Calculated properties

| Crystal | Space group | System | Theory | Remark | Result |
|---|---|---|---|---|---|
| reaction Ir(C2H4)2(acac)* → Ir(C2H4)(acac)* + C2H4* on Ir(211) precovered with 7.7 NH per nm² | - | 1.82 nm² cell, acac: acetylacetonate | optB88-vdW//rev-vdW-DF2 | the same calculation in rev-vdW-DF2 missed its lab check on clean surfaces' barriers; the barrier may be far too high, as the path may not begin at the reactant's lowest pose | activation energy (Ea) relative to the adsorbed reactant state 0.65 eV |
| breaking of the Cd-Te bond in a cluster model of CdTe, Cd(OH)(H2O)2-TeH, on reaction with H3PO4 in the aqueous phase | - | microsolvated by 3 extra waters, 1 mol/L etchant, metal binds the entering ligand first | ωB97M-V/SMD//B3LYP-D4 | this method missed its lab check; a structure keeps a stray imaginary mode; includes the metal's uptake of water; the metal may hold too few waters | Gibbs energy change ΔG for forming the prereaction complex from the separated reactants at 25 °C -49.2 kJ mol⁻¹; Gibbs free energy change at 25 °C from the separated reactants to transition state 1 (Cd-O bond-forming step) -40.3 kJ mol⁻¹; Gibbs energy with respect to the infinitely separated reactants of the intermediate with the bond intact and a new group other than water coordinated to the metal at 25 °C -60.1 kJ mol⁻¹; relative free energy of the second TS (reference: separated reactants), Cd–O bond forming as the Cd–Te bond breaks, 25 °C -8.2 kJ mol⁻¹; ΔG(separated reactants → product complex) at 25 °C -11.4 kJ mol⁻¹ |
| 4H-CSi | - | vanadium at the silicon position neighboring aluminum at the silicon position, 4H polytype, charge -1, spin 1/2, on the hexagonal site of Si and the quasi-cubic site of Si, about Cs symmetry, nucleus: C with 2 Si at 1.84 Å, 1 V at 1.92 Å and 1 Al at 2.00 Å, 1.92 Å from the atom with the most spin | HSE06 | - | ¹³C hyperfine A-tensor eigenvalue closest to zero -20.7 MHz; ¹³C hyperfine tensor eigenvalue with the second-largest absolute value -20.7 MHz; A(¹³C) principal value (largest in magnitude) -27.1 MHz; core-polarization correction to the ¹³C Fermi-contact hyperfine coupling 4.72 MHz |
| dehydrated amorphous SiO2 with strained, exposed Si sites and 1.4 free OH/nm² | - | C atom (bonded to H, 2 C and Mg; C-C 1.42 Å, C-Mg 2.33 Å; one of 5 alike) of intact adsorbed MgCp2, 0.69 nm⁻² coverage | r2SCAN+rVV10 | one small patch, and a learned potential made the glass; the surface is metastable, as it has a lower form; partly dissociated, with a bond stretched by over 18%; at best metastable, as a reacted form is lower | C-H bond distance 1.08 Å; perpendicular height above the outermost heavy atom of the adsorbate-free substrate 2.4 Å |
| amorphous Ga2O3 | - | O atom (bonded to 3 Ga; 2.90 Å from the defect) at interstitial H (charge +1; as a hydroxyl; nearest metals Ga at 2.4 Å, Ga at 2.4 Å, Ga at 2.8 Å, Ga at 3.0 Å and Ga at 3.3 Å) | r2SCAN | not checked against measurements; a learned potential made the glass; without the cell's charged background, about 0.2 eV higher per unit of positive charge; with the core hole its sign may differ | O 1s binding energy shift without final-state effects, relative to the O average in the defect-free film 0.22 eV; O 1s binding energy shift in the initial-state approximation, relative to the same atom without the defect 0.10 eV |
| a-In–Ga–Zn–O with cation ratio In:Ga:Zn = 3:2:1 | - | In atom (bonded to 5 O; 3.20 Å from the defect) at interstitial H (charge -1; as a hydroxyl; nearest metals Ga at 2.3 Å, Ga at 2.6 Å, Zn at 2.6 Å, Ga at 2.7 Å and In at 2.9 Å) | HSE06 on r2SCAN geometries | such values missed their lab check, which had only other elements; a learned potential made the glass; it may ionize in a larger cell; metals trap two of the electrons, and in HSE06 such forms are almost never as stable as charge +1 | ¹¹⁵In quadrupole coupling C_Q (eQV_zz/h) 135 MHz |
| earliest intermediate in F⁻ cleavage of Si–N in the nitride model cluster SiF3–NHSi(OH)3 (silicon nitride, aqueous) | - | 3 further explicit waters, etchant at 1 mol/L, associative path; at this point: adduct | B3LYP-D4/C-PCM | - | d(Si–N) for the bond to the leaving group 1.716 Å |
| gaseous NbF5(PH3) | - | name: pentafluoro(phosphine)niobium | CCSD(T)//ωB97X-D3(BJ) | not checked against measurements | IE_v 11.89 eV; electron affinity at the fixed neutral geometry 0.79 eV; adiabatic electron affinity (EA_a) 1.64 eV; negative-ion vertical detachment energy 2.31 eV |
| CH3N(CH3)CH2C(CH2)O on (010)-oriented NiSi with a mixed Ni/Si terminating layer (crystal axes chosen so that b < a < c) | - | - | RPBE//rev-vdW-DF2 | the same calculation in rev-vdW-DF2 missed its lab check | ΔE_form (ref. CH4(g), H2O(g), NH3(g), H2(g)) 6.19 eV |
| amorphous indium-gallium oxide (3:1 In:Ga) | - | In atom (bonded to 6 O; 3.58 Å from the defect) at interstitial H (charge -1; as a hydroxyl; nearest metals Ga at 2.4 Å, In at 2.6 Å, In at 2.7 Å, In at 2.8 Å and In at 2.9 Å) | LAK on r2SCAN geometries | such values missed their lab check, which had only other elements; a learned potential made the glass; metals trap two of the electrons, and in HSE06 such forms are almost never as stable as charge +1; includes a lasting rearrangement of the glass | ¹¹⁵In quadrupole coupling C_Q (eQV_zz/h) 148 MHz |
| Si substituting for Cu at the Σ5 (210)[001] symmetric tilt grain boundary in fcc Cu | - | one Si atom per 0.14 nm² of boundary, pulled along its normal at 0 K with the lateral lattice held, 30-site bicrystal 3.6 Å across at its narrowest with boundaries 12 Å apart, strain counted from the clean bicrystal's length, tension positive | PBEsol | - | normal stress σ at a strain of 0% -0.8 GPa; normal stress σ at a strain of 3% 5.4 GPa; normal stress σ at a strain of 6% 10.5 GPa; normal stress σ at a strain of 9% 14.6 GPa; normal stress σ at a strain of 12% 17.3 GPa; normal stress σ at a strain of 15% 18.8 GPa |
| an interstitial O2 molecule in amorphous Ga-Zn oxide (Ga:Zn = 5:1) | - | at a site beside a void where it rests at charge 0 as a triplet O2 molecule, with O bonded to no metal, and O bonded to no metal | HISS | a learned potential made the glass; not checked against measurements, and a related check on crystals missed; one site in one model | correlation energy U 0.38 eV |
| alpha-Al2O3 | R-3c, No. 167 | lanthanum-germanium pair (LaAl–GeAl), most stable geometry for each charge state | DD-r2SCAN | not checked against measurements | lowest principal value of the elastic dipole tensor for q = -1, EF = E_VBM (positive = expansive) 23.9 eV; middle of the three eigenvalues of the elastic dipole P, charge state q = -1, Fermi level pinned at the VBM, P > 0 for expansion 61.0 eV; maximum eigenvalue of the elastic dipole tensor Pij for q = -1 and EF = E_VBM (positive = expansive) 66.4 eV |
| clean Al(111) | - | F atom (bonded to Al of the surface; one of 3 alike) of reacted SF6 (split into F3S (with no bond to the surface) and 3 × F (on Al)), 0.91 nm⁻² coverage | r2SCAN ΔSCF on r2SCAN+rVV10 geometries | not checked against measurements; other products may be lower | BE(F 1s) + Φ(adsorbate-free surface) − BE(F 1s, F bonded to S in SF6 gas) -6.94 eV; F 1s BE shift, initial-state part (adsorbate-free surface WF added, reference: F bonded to S in gas-phase SF6) -3.66 eV; F 1s BE shift due to final-state effects, referenced to F bound to S in SF6 vapor (WF of the adsorbate-free surface added to the BE) -3.28 eV |
| attack of F⁻(aq) that cleaves the Ti–O linkage in TiF3–OSi(OH)3 (a molecular model of titanium silicate) | - | microsolvated by 3 extra waters, 1 mol/L etchant, metal binds the entering ligand first | ωB97M-V/SMD//B3LYP-D4 | this method missed its lab check; includes the metal's uptake of water; the metal may hold too few waters; forms with a further bridge, which can be much lower, were left out | Gibbs energy change ΔG for forming the prereaction complex from the separated reactants at 25 °C -57.0 kJ mol⁻¹; free energy of activation from the separated reactants to the first transition state at 25 °C (Ti–F bond formation with 2 hydrogen transfers) -18.6 kJ mol⁻¹; Gibbs energy with respect to the infinitely separated reactants of the intermediate with the bond intact and a new group other than water coordinated to the metal at 25 °C -59.9 kJ mol⁻¹; ΔG(separated reactants → product complex) at 25 °C -64.7 kJ mol⁻¹ |
| a-In–Ga–Zn–O with cation ratio In:Ga:Zn = 3:1:2 | - | Zn atom (bonded to 5 O; to 4 O without the defect; 2.51 Å from the defect) at interstitial H (charge -1; as a hydroxyl; nearest metals Zn at 2.4 Å, Zn at 2.5 Å, Ga at 2.9 Å, Ga at 3.2 Å and In at 3.3 Å) | r2SCAN | such values missed their lab check; a learned potential made the glass; it may ionize in a larger cell; metals trap two of the electrons, and in HSE06 such forms are almost never as stable as charge +1; includes a lasting rearrangement of the glass | C_Q (e²qQ/h) of ⁶⁷Zn 25.2 MHz; quadrupole asymmetry parameter η 0.64 |
| HCOOH(ads) → HCOO(ads) + H(ads) on Ru(10-15) at a PhEt precoverage of 1.8 nm⁻² | - | 1.69 nm² cell, PhEt: ethylbenzene | harmonic transition-state theory on rev-vdW-DF2 | this method missed its lab check on clean surfaces' barriers | common logarithm of the rate constant of the back reaction in s⁻¹ per site, at 300 °C and unit coverages -4.8 |
| the reaction Al(CH3)2Cl* → Al(CH3)2* + Cl* on Al-terminated θ-CuAl2(001) precovered with 2.2 Me-amd per nm² | - | 1.83 nm² cell, Me-amd: N,N'-dimethylacetamidinate | RPBE//rev-vdW-DF2 | the layer has a lower arrangement that the search missed; counts from the reactant's rearranged layer; the top may be too high, as its layer is in a higher form than the reactant's | apparent activation energy relative to the gas-phase reactant 0.48 eV |
| N2OSi2 | Cmc2_1, No. 36 | cobalt at the silicon position (CoSi), charge 0, spin 5/2, about C1 symmetry, nucleus: O with 1 Si at 1.60 Å and 1 Co at 1.78 Å, 1.78 Å from the atom with the most spin | HSE06 | - | oxygen-17 hyperfine interaction tensor eigenvalue closest to zero -15.3 MHz; ¹⁷O A-tensor eigenvalue of intermediate magnitude -19.9 MHz; principal component of A(¹⁷O) with the largest absolute value -25.0 MHz; core-polarisation term of the isotropic ¹⁷O HFCC 7.48 MHz |
| bare Mo(110) | - | gain peak (mostly the Si-H stretch of SiH bonded to four Mo) in the infrared difference spectrum (after less before, reacting groups only, field normal to the surface, 20 cm-1 line width) of the step SiH2* → SiH* + H* (earlier: SiH4 dissociates at its bond to H, then the fragment gives H to the face), 1.1 nm² cell | r2SCAN+rVV10 | such values missed their lab check in r2SCAN+rVV10; the product may have lower forms | harmonic wavenumber 2156 cm^-1 |
| c-BN | - | vacancy-beryllium pair (VN–BeB), charge -1, spin 1/2, about Cs symmetry, nucleus: N with 4 B at 1.54 to 1.56 Å, 1.54 Å from the atom with the most spin, mean of 2 alike | HSE06 | - | integrated p spin density inside the atomic PAW sphere 0.005 electrons |
| Ti | P6_3/mmc, No. 194 | interstitial phosphorus diffusion | r2SCAN | not checked against measurements; reaching this path from the most stable site may cost more | migration energy for three-dimensional diffusion excluding zero-point energy 1.07 eV; Em (3D diffusion, with ZPE) 1.05 eV |
| a-In–Ga–Zn–O with cation ratio In:Ga:Zn = 1:3:6 | - | Ga atom (bonded to 5 O; 2.12 Å from the defect) at an O vacancy (charge 0; the missing O was bonded to 1 Ga and 3 Zn; nearest metals Zn at 1.7 Å, Zn at 1.7 Å, Zn at 1.9 Å, Ga at 2.1 Å and Ga at 3.3 Å) | LAK on r2SCAN geometries | such values missed their lab check; a learned potential made the glass | ⁷¹Ga quadrupolar coupling constant C_Q 17.7 MHz |
| amorphous In-Ga oxide (In:Ga = 1:1) | - | In atom (bonded to 5 O at 2.07 to 2.18 Å), defect-free, quenched sample 8 | r2SCAN with semicore states | such values missed their lab check, which had only other elements; a learned potential made the glass | ¹¹⁵In quadrupole coupling C_Q (eQV_zz/h) 163 MHz |
| zinc-blende GaAs | F-43m | Si on Ga's site next to a vacancy of As, charge +1, spin 1/2, about Cs symmetry, nucleus: As with 4 Ga at 2.45 to 2.46 Å, 6.18 Å from the atom with the most spin, mean of 2 alike | HSE06 | this charge is never the stable one; the isotropic part lacks core polarization; in a test radical the isotropic part was over 25% off the all-electron value | A_iso(⁷⁵As) 27.2 MHz; axial component T of the As-75 hyperfine tensor (A∥ = a_iso + 2T) 5.62 MHz |
| silicon (100) surface in the 2×1 reconstruction with one fluorine atom bonded to each dimer atom | - | C atom (in CO2; bonded to 2 O, and to Si of the surface) of reacted CO2 (inserted into a surface Si-Si bond), 0.85 nm⁻² coverage | r2SCAN ΔSCF on r2SCAN+rVV10 geometries | other products may be lower; less sure, as electrons probably drifted into a level that the hole pulls down | BE(C 1s) relative to E_vac of the surface prior to adsorption (single-line experimental calibration) 293.65 eV |
| rhombohedral BaO3Ti | - | bromine at the oxygen position (BrO) | r2SCAN | - | Bader charge of the Br atom in charge state +1 -0.62 e |
| SiH3SiH2SiH2/NiSi2(111) (Si termination, CO precoverage 7.8 nm⁻²) | - | supercell area of 1.15 nm² | rev-vdW-DF2 | an adsorbed state may be short-lived; the layer has a lower arrangement that the search missed; the layer is metastable | shortest bond from adsorbate Si to surface Si 2.36 Å; longest Si-H bond length in the adsorbate 1.50 Å; Si–Si bond distance in the adsorbate 2.35 Å |
| the reaction Mo(NH3)I2* → Mo(NH2)(HI)I* on Mo/N-terminated β-Mo2N(001) | - | - | rev-vdW-DF2 | this method puts whole depositions too far uphill | energy of reaction with all species adsorbed separately 1.24 eV |
| RhCl3* + Si* → RhCl2* + SiCl* over Rh(111) at an Si precoverage of 9.9 per nm² | - | supercell area of 1.01 nm² | harmonic transition-state theory on r2SCAN+rVV10//rev-vdW-DF2 | the same calculation in rev-vdW-DF2 missed its lab check on clean surfaces' barriers; a bond is so stretched that an adsorbate may be little more than its pieces; it may split as it lands; the slab's lower magnetic state isn't used; may be too fast, as any rise to the separated fragments isn't counted | lg(kf/s⁻¹) at 200 °C, site-normalised, unit coverages 6.0; lg(kf/s⁻¹) at 300 °C, site-normalised, unit coverages 7.1; lg(kf/s⁻¹) at 400 °C, site-normalised, unit coverages 7.8 |
| clean Pd(111) | - | ordered monolayer of the phosphonic acid C10H6F17O3P (R-PO(OH)2 → RPO3H* + ½ H2, R = 1H,1H,2H,2H-perfluorodecyl), molecular coverage 2.54 nm⁻², 1 per periodic cell | BEEF-vdW on rev-vdW-DF2 geometries | not checked against measurements; r2SCAN+rVV10's magnetism here may be an artefact; without spin, though the layer may be magnetic | grafting energy per molecule from the vapour onto the ungrafted surface (favourable when negative) -1.16 eV |
| amorphous indium-zinc oxide (1:5 In:Zn) | - | O atom (bonded to 4 Zn; 3.76 Å from the defect) at interstitial H (charge -1; as a hydroxyl; nearest metals Zn at 2.4 Å, Zn at 2.4 Å, Zn at 2.4 Å, Zn at 2.6 Å and Zn at 2.7 Å) | r2SCAN | not checked against measurements; a learned potential made the glass; metals trap two of the electrons, and in HSE06 such forms are almost never as stable as charge +1; includes a lasting rearrangement of the glass; without the cell's charged background, about 0.2 eV higher per unit of positive charge; with the core hole its sign may differ | O 1s binding energy shift without final-state effects, relative to the O average in the defect-free film 0.03 eV; O 1s binding energy shift in the initial-state approximation, relative to the same atom without the defect 0.06 eV |